trigonal AgAl2Au2Ca(11-20) surface (P-3m1), 4.4 Å thick layer / GGA-PBEsol / E_surf 1.12 J/m^2
orthorhombic Ga2IrZr(010) surface (Cmcm), 9.7 Å thick layer / r²SCAN / E_surf 1.69 J/m^2
tetragonal PSiTa(100) surface (P4/nmm), 6.8 Å thick layer / GGA-PBEsol / E_surf 2.26 J/m^2
MgHf2C (R-3m), (11-20) surface, 4.9 Å film / SevenNet-0 (machine-learned potential) / E_surf 1.72 J/m^2